Calculated properties

An O atom (neighbours Ga at 1.98 Å (which has 5 O), In at 2.16 Å (4 O), In at 2.22 Å (6 O), In at 2.32 Å (6 O)) in amorphous InGaZnO4 (cooled at 3 K/ps) (defect-free, quenched sample 2, rearranged to a lower form, 1 eV broadening, energy scale calibrated to ZnO's measured peak) was studied in r2SCAN with half a core hole (remark: not checked against measurements; a learned potential made the glass), where its σ$_{peak}$ (O K-edge absorption, 1st of 2 peaks) equals 0.85 Mb and its σ$_{peak}$ (O K-edge, 2nd of 2 peaks) equals 1.30 Mb.